First-principles data

## the reaction MoH(Cp)* → MoH* + (Cp)* on Si-terminated tetragonal MoSi2(112)
harmonic transition-state theory on RPBE//rev-vdW-DF2 results
remark: no saddle, and the path may rise further
log10 of the forward rate constant in s⁻¹ (200 °C): -4.2
log10 of the forward rate constant in s⁻¹ (300 °C): -1.3
log10 of the forward rate constant in s⁻¹ (400 °C): 0.7

## parallel bilayer InSe sliding from the AbbA BccB to the AbbA CaaC configuration, under +1% biaxial strain, stacking listed bottom to top, anions in uppercase
r2SCAN+rVV10 results
remark: not checked against measurements
energy of a shear domain wall (Frenkel-Kontorova model): 0.666 eV/nm
energy of a tensile domain wall (Frenkel-Kontorova model): 1.107 eV/nm
width of a tensile domain wall (Frenkel-Kontorova model): 5.80 nm

## amorphous In-Ga-Zn-O (In:Ga:Zn = 1:4:1), O atom (bonded to 1 In and 2 Ga; to 1 In and 3 Ga without the defect; 3.14 Å from the defect) at interstitial H (charge -1; as a hydroxyl; nearest metals Ga at 2.4 Å, Ga at 2.5 Å, Ga at 2.9 Å, In at 3.1 Å and Ga at 3.3 Å)
r2SCAN meta-GGA results
remark: not checked against measurements; a learned potential made the glass; metals trap two of the electrons, and in HSE06 such forms are almost never as stable as charge +1; without the cell's charged background, about 0.2 eV higher per unit of positive charge; with the core hole its sign may differ
initial-state O 1s binding-energy shift (relative to its element's mean in the defect-free film): 0.41 eV
initial-state O 1s binding-energy shift (relative to the same atom without the defect): -0.25 eV

## W substituting for one Si atom at a depth of 3.1 Å in Si-terminated PtSi(011), b < a < c setting, W relaxes off-site
rev-vdW-DF2 results
remark: this method missed its lab check on pure metals; a host atom moved far off its site
substitution energy (W taken from solid W, Si returned to solid Si): 3.12 eV
segregation energy (from the like site 5.1 Å deep, negative if this site is favored): -0.45 eV

## amorphous In-Ga-Zn oxide (In:Ga:Zn = 5:1:3), O atom (bonded to 1 In, 1 Ga and 2 Zn; 3.92 Å from the defect) at an O vacancy (charge +2; the missing O was bonded to 2 In and 1 Zn; nearest metals Zn at 2.0 Å, In at 2.4 Å, In at 2.5 Å, In at 3.4 Å and In at 3.5 Å)
r2SCAN meta-GGA results
remark: not checked against measurements; a learned potential made the glass; without the cell's charged background, about 0.2 eV higher per unit of positive charge; with the core hole its sign may differ
initial-state O 1s binding-energy shift (relative to its element's mean in the defect-free film): 0.48 eV
initial-state O 1s binding-energy shift (relative to the same atom without the defect): 0.20 eV

## Si0.5Ge0.5(100)-(2×1) slab whose dimer atoms each carry one H, surface Si atom (bonded to H, Si and Ge, and to C of the adsorbate; level with the adsorbate-free surface's top heavy atom) beside reacted ZnEt2 (split into C2H5Zn (on Ge) and C2H5 (on Si)), coverage 0.82 × 10¹⁴ cm⁻²
HSE06 ΔSCF on r2SCAN+rVV10 geometries results
remark: its lab check passed, but had no case like this; one random arrangement of the alloy; other products may be lower
core-level Si 2p3/2 binding energy (from the vacuum level of the adsorbate-free surface, calibrated to one measured line): 104.34 eV
core-level Si 2p3/2 binding-energy shift (relative to the substrate's own line): 0.34 eV

## S-doped Mo(100) (one substitutional dopant, site 3.0 Å below the surface)
BEEF-vdW on rescaled rev-vdW-DF2 geometries results
remark: the same calculation in rev-vdW-DF2 missed its lab check on pure metals
substitution energy (S taken from gaseous H2S minus H2, Mo returned to solid Mo): 1.07 eV
segregation energy (from the like site 4.6 Å deep, negative if this site is favored): -0.76 eV

## alpha-cristobalite SiO2 (101) surface, single silanol coverage 4.9 /nm², reaction O-MoCl4* + N2H4 → O-MoCl3(NHNH2)* + HCl (co-reactant's ligand exchange; following O-H* + MoCl5 → O-MoCl4* + HCl; the grafted Mo is bonded to one O of the surface), cell cross-section 1.63 nm² parallel to the surface
r2SCAN+rVV10 results
Mo-N distance at the transition state (a bond that the reaction forms): 2.04 Å
H-O distance at the transition state (a bond that the reaction forms): 1.01 Å
H-Cl distance at the transition state (a bond that the reaction forms): 1.82 Å
N-H distance at the transition state (a bond that the reaction breaks): 1.83 Å
O-H distance at the transition state (a bond that the reaction breaks): 1.04 Å
Mo-Cl distance at the transition state (a bond that the reaction breaks): 2.53 Å

## the gas-phase dissociation AcOMe → CH3OC(O)CH2 + H, parent molecule: methyl acetate
CCSD(T)//ωB97X-D3(BJ) results
remark: not checked against measurements
bond dissociation energy at 0 K: 4.20 eV

## AlCpCl2 adsorbed on Al-terminated θ-CuAl2(001)
detailed balance with unit sticking on r2SCAN+rVV10//rev-vdW-DF2 results
remark: the same calculation in rev-vdW-DF2 missed its lab check on binding energies
log10 of the desorption rate constant in s⁻¹ (200 °C): 0.2
log10 of the desorption rate constant in s⁻¹ (300 °C): 3.1
log10 of the desorption rate constant in s⁻¹ (400 °C): 5.0

## clean Ge(111)-(2×2) with adatoms, reaction SiH2Cl2(g) → SiH2Cl* + Cl* (dissociative adsorption; SiH2Cl goes to the Ge rest atom and Cl to the Ge adatom) at an adatom and the nearest rest atom (bare Ge and bare Ge), cell cross-section 1.66 nm² parallel to the surface
HSE06-D3(BJ)//r2SCAN+rVV10 results
remark: r2SCAN+rVV10 missed its lab check on barriers
activation barrier (from the adsorbed state): 0.46 eV
transition-state energy (relative to the separated reactants): -0.11 eV
reverse barrier: 1.17 eV
overall barrier (largest rise from any state to a later one): 0.46 eV

## Al_Pd in a-Pd80Si20, averaged over the different sites
RPBE on r2SCAN geometries results
remark: not checked against measurements; a learned potential made the glass; some hops end in hardly any well; sites were chosen for an easy hop of the host's atom
barrier to hop into a neighbouring Pd vacancy: 0.19 eV

## amorphous In-Ga-Zn-O (In:Ga:Zn = 3:2:1), O atom (bonded to 2 In and 1 Ga; 3.15 Å from the defect) at interstitial H (charge -1; as H on metal; nearest metals Zn at 1.8 Å, In at 1.9 Å, Ga at 2.9 Å, Zn at 3.1 Å and In at 3.1 Å)
HSE06 on r2SCAN geometries results
remark: such values missed their lab check; a learned potential made the glass; usually not the lowest form at this charge
quadrupole coupling C_Q of ¹⁷O: 6.24 MHz

## clean Ru(0001), trimethylaluminium adsorbed on a full inhibitor layer of (dimethylamino)trimethylsilane (bound by SiMe3(NMe2) → SiC5H14N* + ½ H2; 1.9 per nm²), cell footprint 1.57 nm²
transition-state theory on r2SCAN+rVV10 results
remark: not checked against measurements; the inhibitors move aside, over an unknown barrier; with estimated vibrations
Arrhenius activation energy of molecular desorption (250 °C): 0.80 eV
log10 of the prefactor of molecular desorption in s⁻¹ (250 °C): 18.5
log10 of the rate constant of molecular desorption in s⁻¹ (150 °C): 9.0
log10 of the rate constant of molecular desorption in s⁻¹ (250 °C): 10.8
log10 of the rate constant of molecular desorption in s⁻¹ (350 °C): 12.0

## SiFI2* on the Si-terminated RhSi(011) surface (MnP structure type, axes b < a < c)
optB88-vdW//rev-vdW-DF2 results
remark: the same calculation in rev-vdW-DF2 missed its lab check; some starts fell apart, so it may be short-lived
formation energy (against HF(g), SiH4(g), HI(g) and H2(g)): -4.31 eV

## substitutional defect W_Mo in an unsupported 2H-MoSe2 sheet one monolayer thick
HSE06 hybrid DFT results
remark: a lower bound, as the guest's own compounds aren't counted; not checked against measurements
formation energy when neutral (Mo-rich, with W from bcc W): 0.35 eV
formation energy when neutral (Se-rich, with W from bcc W): -1.96 eV